Calculated properties

Compound; Symmetry; Functional; Remark; Mixing enthalpy with respect to Cmmm YTaO₄ and Cmmm YNbO₄ [meV per atom]
ordered YTa₀.₅Nb₀.₅O₄; Immm; DFT (PBE); doubtful: the cell and its end members may not have kept one structure; 0.004